DFT-r2SCAN predicts that Mg at the Σ19 (116)[1-10] symmetric tilt grain boundary in bcc Mo (one solute atom per 0.61 nm²) (remark: this method missed its lab check) has a segregation energy from a substitutional site in bulk Mo (negative if bound) (most stable site) of -0.99 eV.